Simulation summary

PdNi7Ge4Si4 (Pm) by DFT (LDA) -> density of states N(E) averaged over approximately E_F ± 0.4 eV 0.310 states/eV per atom